First-principles data

Mg₃Co(10-10) (P6₃cm, hexagonal); DFT (r2SCAN); E_surf 0.90 J/m²
Mg3Be8Al6GeSiN16 (P3m1); DFT (r2SCAN); m*e along the lightest axis 0.44 m_0; heaviest principal electron mass 3.24 m_0; electron DOS mass 0.92 m_0; CB to CB+1 separation ΔE at the CBM k-point 0.37 eV; smallest vertical gap to the next band up among states near the conduction band edge 0.18 eV; energy of the lowest opposite-spin conduction state above the conduction band minimum 0.00 eV
Lu₃Ga₅O₁₂ (lutetium gallium garnet) (Ia-3d, cubic); DFT (r2SCAN); K0 182 GPa
LiCaN(100) (Pnma, orthorhombic); DFT (r2SCAN); E_surf 0.91 J/m²
kesterite-type Cu₂ZnSiTe₄(102); DFT (r2SCAN) (remark: may be polar); E_surf 0.43 J/m²
Zn₅BeGa₂Al₁₀O₂₄ (C2, monoclinic), carriers: electrons; hybrid DFT (HSE06); minimum eigenvalue of the electron effective mass tensor at the HSE06 level 0.38 m_0; HSE06 electron effective mass along the heaviest direction 0.47 m_0; assured HSE06 electron DOS effective mass 0.40 m_0; electron Fermi-surface complexity factor calculated with the HSE06 hybrid functional 1; assured n-type complexity factor calculated with the HSE06 hybrid functional 1; minimum vertical separation between the two lowest conduction bands near the CBM (HSE06) 1.49 eV
La4Pd2HfTe8 (I-4); r2SCAN+rVV10; volume per atom 30.1 Å3/atom
AcFeGe2O7 (P3121); r2SCAN+U; K0 91 GPa
Mg2IrB2 (P4/mbm); DFT (r2SCAN); ρ_calc 7.39 g/cc; atomization energy per atom 4.77 eV/atom; Fermi-level density of states 0.383 per eV per atom
BaSrCuScO3Te (P4/nmm); r2SCAN+rVV10; volume per atom 17.8 Å3/atom
CoMnS₂ (I-42d, tetragonal); DFT (r2SCAN); K0 65 GPa
PbTiSnO₆(110) (P4₂nm, tetragonal); band alignment in G0W0 (on r2SCAN's bands); G₀W₀ ionization energy (IE) of the lowest-energy facet 8.62 eV; E_vac − E_CBM (G_0W_0) 5.49 eV
Cs₆WO₄TeF₂ (F-43m, cubic); r2SCAN+rVV10; ρ_calc 4.70 g/cc; energy relative to the most stable decomposition products 29 meV/atom; atomization energy per atom 4.35 eV/atom
orthorhombic inverse perovskite Ca₃GeO(121) (Pnma, orthorhombic); DFT (r2SCAN); E_surf 0.85 J/m²
Ag14CuIn6Ga7O28 (P-3); r2SCANh; total magnetic moment per atom 0.00 Bohr magnetons per atom
chalcopyrite BeGeAs₂, start: r²SCAN; GW (G0W0 from r2SCAN); calculated band gap 1.53 eV
Zr₃SnO₈ (P-43m, cubic), v_O (q = 0), O-rich; DFT (r2SCAN); energy of formation 3.84 eV
Pt₂BP₇F₂₄(11-20) (R3m, rhombohedral); r2SCAN+rVV10; E_surf 0.09 J/m²
Mg₃CdTe₄(110) (P-43m, cubic), against: water; HSE06, as a correction to r2SCAN+rVV10; HSE06 ionisation potential (IP) 6.24 eV; E_vac − EC (HSE06) 3.34 eV
In₁₅GeTe₈S₁₆ (Cm, monoclinic); HSEsol; calculated band gap 1.69 eV
La₃SiTe₂ (C2/c, monoclinic); r2SCAN+rVV10; ΔHf -1.56 eV/atom
MnIn23As8Se23Br (Cm); r2SCAN+rVV10 (remark: the magnetic order is undecided); total magnetic moment per atom 0.09 Bohr magnetons per atom
Ba3Cd2As2S2 (R-3m); r2SCAN+rVV10; shear modulus 29 GPa; Young modulus 72 GPa
NbMnSb (P4/nmm, tetragonal); DFT (r2SCAN); weighted surface energy γ̄ (Wulff shape) 0.91 J/m²; fractional area of the dominant set of symmetry-equivalent faces on the Wulff polyhedron 44 %; flatness of the Wulff construction 2.04; elongation of the equilibrium morphology 1; sphericity of the Wulff shape 0.85; ΔEf (5 nm particle) -0.091 eV/atom